Computed values

Within optB88-vdW//r2SCAN+rVV10, the reaction [I]* + Ru(EtCp)2 → EtCp* + [I]Ru(EtCp) (Ru(EtCp)2 = bis(ethylcyclopentadienyl)ruthenium) at a full inhibitor layer of iodoethane (bound by EtI → C2H5* + I*; 1.7 per nm²) on TiN (100), bare (A = 1.78 nm² per cell) (remark: not checked against measurements) is found to have a reaction energy between isolated reactants and isolated products of 1.80 eV. The reaction Ru(EtCp)2 → C14H17Ru* + H* (by C-H scission, on the surface's metal atoms; Ru(EtCp)2 = bis(ethylcyclopentadienyl)ruthenium) at a full inhibitor layer of aniline (bound by aniline + OH* → C6H6N* + H2O; 3.8 per nm²), less one molecule per cell, on disordered RuO₂ layer on Ru(0001), with 3.8 OH per nm² (a model of ruthenium's native oxide) (1.57 nm² surface unit cell, gas-phase pressure of 10 Pa) was studied in transition-state theory on r2SCAN+rVV10 (remark: not checked against measurements; its electronic state is in doubt; one patch of a glass that a learned potential made; other bonds change too; the inhibitors move aside, over an unknown barrier; with estimated vibrations), where its Arrhenius parameter Ea for the rate constant from the adsorbed state at 250 °C equals 0.95 eV, its log10 of the attempt frequency for reaction from the adsorbed state in s⁻¹ at 250 °C equals 13.5, its log k (base 10, k in s⁻¹) for the surface reaction from the adsorbed state at 250 °C equals 4.4, its base-10 logarithm of the reverse rate coefficient in s⁻¹ at 250 °C equals 10.0 and its log10(r_fwd / s⁻¹) per site at 250 °C, reverse reaction neglected equals 1.5. Within transition-state theory on optB88-vdW//r2SCAN+rVV10, tricarbonyl(trimethylenemethane)ruthenium adsorbed on a full inhibitor layer of octylphosphonic acid (bound by OctPO3H2 + OH* → PC8H18O3* + H2O; 4.1 per nm²), less one molecule per cell, on amorphous SiO2 with 4.1 OH per nm² (1.45 nm² cell, gas at 10 Pa) (remark: not checked against measurements; one patch of a glass that a learned potential made; the reference layer relaxed to a lower form; the slab has a lower form; with estimated vibrations) is found to have a log10 of the fractional coverage of physisorbed or chemisorbed intact molecules in equilibrium with the gas at 250 °C, not counting reactions of -7.1. Bis(diethylamino)silane adsorbed on a full inhibitor layer of butanethiol (bound by BuSH → C4H9S* + ½ H2; 5.7 per nm²) on Ru(0001) (clean surface) (1.57 nm² surface unit cell, gas-phase pressure of 10 Pa) was studied in transition-state theory on optB88-vdW//r2SCAN+rVV10 (remark: not checked against measurements; with estimated vibrations), where its log10 of the fractional coverage of physisorbed or chemisorbed intact molecules in equilibrium with the gas at 250 °C, not counting reactions equals -7.9. The reaction Hf(MeCp)2Me2 → C14H19Hf* + H* (by C-H scission; Hf(MeCp)2Me2 = dimethylbis(methylcyclopentadienyl)hafnium) at a full inhibitor layer of butanethiol (bound by BuSH → C4H9S* + ½ H2; 6.1 per nm²) on W(110) (clean surface) (A = 1.48 nm² per cell) was studied in rev-vdW-DF2//r2SCAN+rVV10 (remark: not checked against measurements; from a constrained structure, not a true saddle; the inhibitors move aside, over an unknown barrier), where its ETS relative to the separated reactants equals 6.93 eV, its activation barrier relative to the adsorbed state equals 7.36 eV and its change in transition-state energy due to the inhibitor (inhibited − uninhibited, most favorable site on each) equals 8.99 eV. The reaction Mn(EtCp)2 → Mn(EtCp)* + EtCp* (Mn(EtCp)2 = bis(ethylcyclopentadienyl)manganese) on Cu(111) (clean surface) (A = 0.88 nm² per cell) was studied in r2SCAN+rVV10 (remark: this method missed its lab check on barriers; crowded by its periodic images; includes a change of spin, on which the methods differ by about 1 eV), where its activation barrier relative to the adsorbed state equals 0.17 eV. The reaction O-H* + HfCpCl3 → O-HfCl3* + CpH (HfCpCl3 = trichloro(cyclopentadienyl)hafnium) at a full inhibitor layer of acetic acid (bound by AcOH + OH* → C2H3O2* + H2O; 6.7 per nm²), less one molecule per cell, on amorphous HfO₂ surface with an OH density of 6.7 nm⁻² (1.19 nm² surface unit cell, gas-phase pressure of 10 Pa) was studied in transition-state theory on HSE06-D3(BJ)//r2SCAN+rVV10 (remark: not checked against measurements; a lower path may exist; a surface atom is drawn up, over an unknown barrier; an unconfirmed saddle; one patch of a glass that a learned potential made; the top may be a constrained point on the way into the layer; with estimated vibrations), where its log10(r_net / s⁻¹) per site at 150 °C, competing reactions neglected equals -10.4, its log10(r_net / s⁻¹) per site at 250 °C, competing reactions neglected equals -7.9 and its log10(r_net / s⁻¹) per site at 350 °C, competing reactions neglected equals -6.9. Within transition-state theory on r2SCAN+rVV10, the reaction Ru(acac)2(CO)2 → Ru(acac)2(CO)* + CO* (Ru(acac)2(CO)2 = bis(acetylacetonato)dicarbonylruthenium) on bare Pt(111) (1.67 nm² cell, gas at 10 Pa) (remark: this method missed its lab check on sticking probabilities; the adsorbed molecule has a nearly broken bond; with estimated vibrations) is found to have a log10 of the attempt frequency for reaction from the adsorbed state in s⁻¹ at 250 °C of 12.5 and a log k (base 10, k in s⁻¹) for the surface reaction from the adsorbed state at 250 °C of 4.5.